## SnSi₅N₈ (Pm, monoclinic)
r²SCAN results
average distance from Si to its 4 nearest neighbors: 1.752 Å
average distance from Sn to its 4 nearest neighbors: 1.965 Å

## Pb₂SiGe₅ (Cm, monoclinic)
r²SCAN results
average distance from Si to its 4 nearest neighbors: 2.493 Å
average distance from Ge to its 4 nearest neighbors: 2.561 Å

## Si₃GeO₈ (Cc, monoclinic)
r²SCAN results
average distance from Si to its 4 nearest neighbors: 1.617 Å
average distance from Ge to its 4 nearest neighbors: 1.729 Å

## Pb3SiGe8 (P1)
r²SCAN results
average distance from Si to its 4 nearest neighbors: 2.443 Å

## Ba2SiS4 (P21/m)
r²SCAN results
average distance from Si to its 4 nearest neighbors: 2.126 Å